Simulation summary

When Cs2SiS3 (space group C2/m, monoclinic) (uniaxially strained by +3% along [100], zero transverse strain) is calculated with r2SCAN, the energy relative to the unstrained cell is 2.386 meV/atom and the uniaxial stress, positive in tension is 0.800 GPa. When BaSm2Se3 (space group P-3m1, trigonal) is calculated with PBEsol, the formation energy is -2.04 eV/atom. We ran r2SCAN on Cd6Zn (space group R-3, rhombohedral) and found that its lowest optical phonon at the zone centre (negative if imaginary) is 21.48 cm⁻¹. We ran PET-OMat-S+D3(BJ) (machine-learned potential) on ScGaWO6 (space group P-31c, trigonal) and found that its lowest optical phonon at the zone centre (negative if imaginary) is 90.16 cm⁻¹. When Cu2ZnGeS2Te2 (space group C2, monoclinic) ((001) biaxial strain, ε = +2.4%) is calculated with HSE06, the computed band gap is 1.02 eV. When CS2 (space group Pbcn, orthorhombic) is calculated with HSE06+D3, the computed band gap is 4.07 eV. We ran PET-OMat-S+D3(BJ) (machine-learned potential) on InSeBr (space group P3m1, trigonal) and found that its volume is 28.0 Å³/atom. We ran LDA on PtAuPb2 (space group P-3m1, trigonal) and found that its density of states within about 0.2 eV of the Fermi level is 0.431 states/eV per atom, its mean Fermi velocity is 8.772 10⁵ m/s, its shear modulus (Hill average) is 24.09 GPa, its Young's modulus (Hill average) is 66.73 GPa, its elastic constant C11 is 112.3 GPa and its elastic constant C12 is 82.34 GPa.